Computed values

[r2SCAN+SOC] BaSrZn6In (P3m1): density of states within about 0.4 eV of the Fermi level = 0.454 states/eV per atom
[r2SCAN] NbMoCoAl9 (P312), Ag_Al (site 3 of 4), substituted fraction x = 1/27: density of states within about 0.4 eV of the Fermi level = 0.625 states/eV per atom